Na3HgF6 (R3) | PET-MAD-S 1.6 (machine-learned potential) | single-crystal elastic constant C44: 18.36 GPa | polycrystalline Poisson's ratio ν (Hill average): 0.357 | longitudinal acoustic velocity (polycrystalline average): 3.774 km s⁻¹ | transverse elastic wave velocity in the polycrystal: 1.780 km s⁻¹ | Θ_D (elastic): 246.2 K
Y2Al2Se (R-3m) | PBEsol | single-crystal elastic constant C44: 56.93 GPa | free-carrier plasma energy averaged over all directions: 2.684 eV | ħω_p,ab: 2.648 eV | unscreened plasma frequency along c: 2.757 eV | mean ρ_0 × λ over crystal directions: 38.33 10⁻¹⁶ Ω m² | ρ_0λ within the basal plane: 38.15 10⁻¹⁶ Ω m²
Hg2ZnSeTe2 (I-4m2) | Stillinger-Weber (force field) | single-crystal elastic constant C44: 19.56 GPa | polycrystalline Poisson's ratio ν (Hill average): 0.342 | longitudinal acoustic velocity (polycrystalline average): 3.089 km s⁻¹ | transverse elastic wave velocity in the polycrystal: 1.515 km s⁻¹ | Θ_D (elastic): 163.1 K
Ti2Cu3Ga (R-3m) | PET-OMat-S (machine-learned potential) | single-crystal elastic constant C44: 53.00 GPa | polycrystalline Poisson's ratio ν (Hill average): 0.292 | longitudinal acoustic velocity (polycrystalline average): 5.285 km s⁻¹ | transverse elastic wave velocity in the polycrystal: 2.862 km s⁻¹ | Θ_D (elastic): 393.3 K
TiTa2Mo (Fm-3m) | PBEsol | single-crystal elastic constant C44: 61.28 GPa | free-carrier plasma energy averaged over all directions: 7.748 eV | mean ρ_0 × λ over crystal directions: 4.330 10⁻¹⁶ Ω m² | polycrystalline Poisson's ratio ν (Hill average): 0.360 | longitudinal acoustic velocity (polycrystalline average): 4.725 km s⁻¹ | transverse elastic wave velocity in the polycrystal: 2.212 km s⁻¹
Sr2SiO4 (I4/mmm) | MACE-MPA-0 (machine-learned potential) | single-crystal elastic constant C44: 81.44 GPa | polycrystalline Poisson's ratio ν (Hill average): 0.236 | longitudinal acoustic velocity (polycrystalline average): 6.833 km s⁻¹ | transverse elastic wave velocity in the polycrystal: 4.015 km s⁻¹ | Θ_D (elastic): 572.8 K
TiNiCu2 (P4/nmm) | MACE-MPA-0 (machine-learned potential) | single-crystal elastic constant C44: 57.58 GPa | polycrystalline Poisson's ratio ν (Hill average): 0.380
Ti4WCu3 (P4/mmm) | EAM (force field) | single-crystal elastic constant C44: 87.42 GPa | polycrystalline Poisson's ratio ν (Hill average): 0.328 | longitudinal acoustic velocity (polycrystalline average): 5.146 km s⁻¹ | transverse elastic wave velocity in the polycrystal: 2.607 km s⁻¹ | Θ_D (elastic): 350.6 K